First-principles data

According to optB86b-vdW, Al₂O₅Zr (Cmcm, orthorhombic) has a directional harmonic mean hole mass ⟨1/mh*⟩⁻¹ of 1.158 m₀.
According to r2SCAN+SOC, Rh₂Sn₂Sr(101) surface (I4/mmm, tetragonal) (4.1 Å film) (remark: doubtful) has a DOS within ~0.2 eV of EF of 0.725 states/eV per atom.
At the HSE12s level, neutral Si_Sn (next to 1 Si and 3 Sn) in ordered Sn₀.₅Ge₀.₂₅Si₀.₂₅ (P6₃mc, hexagonal) (32-atom cell) shows a DOS within ~0.4 eV of EF of 0.138 states/eV per atom.
At the DFT (r2SCAN) level, O_F in F₆Fr₂LuRb (Fm3̄m, cubic) (1 in 18) shows a total spin moment per cell of 1 Bohr magnetons and a largest on-site spin moment of 0.871 Bohr magnetons.